According to CCSD(T)//ωB97X-D3(BJ), H⁺ fragment ion production via e⁻ + CoH(CO)2 → Co(CO)2 + H⁺ + 2e⁻ in the gas phase (remark: not checked against measurements) has a thermochemical threshold energy at 0 K of 15.59 eV.
According to B2GP-PLYP-D3(BJ)//ωB97X-D3(BJ), the gas-phase dissociative electron attachment e⁻ + SiF2(NMe2) → SiF(NMe2) + F⁻ (remark: not checked against measurements) has a thermochemical threshold energy at 0 K of 1.12 eV.
According to PBE0-D3(BJ)//ωB97X-D3(BJ), ion-pair production in the gas phase (e + PdCl2 → PdCl⁺ + Cl⁻ + e) (remark: not checked against measurements) has a thermochemical threshold energy at 0 K of 8.52 eV.
At the ωB97M-V//ωB97X-D3(BJ) level, the gas-phase dissociative electron attachment e⁻ + SnEtCl2 → SnCl2 + C2H5⁻ (remark: not checked against measurements) shows a thermochemical threshold energy at 0 K of 1.11 eV.